First-principles data

| compound | space group | case | theory | remark | result |
|---|---|---|---|---|---|
| ordered Zr<sub>0.5</sub>Ti<sub>0.5</sub>O<sub>2</sub> | No. 12 | (110)-oriented surface, 11.0 Å slab | r²SCAN+D3(BJ) | - | electron affinity χ 3.64 eV |
| epsilon-FeSi | P213 | Co substituting for Fe, 25% Co | GGA-PBEsol | doubtful: the moment doesn't fit the electron count, so bands are partly filled on this k-mesh | total spin moment m<sub>s</sub> of the cell 2.157 μ_B; max. atomic spin moment m<sub>s</sub> 0.667 μ_B |
| CdHg<sub>5</sub>Te<sub>6</sub> | No. 1 | neutral point defect V<sub>Hg</sub> (site 1 of 3), 24-atom simulation cell, with respect to the elemental phases | GGA-PBEsol | - | defect formation enthalpy ΔH<sub>f</sub> 1.38 eV |
| Sn<sub>3</sub>SiS<sub>4</sub>Se<sub>4</sub> | No. 1 | - | PBEsol+D3 | doubtful | directionally averaged hole effective mass (harmonic mean) 0.787 m_0 |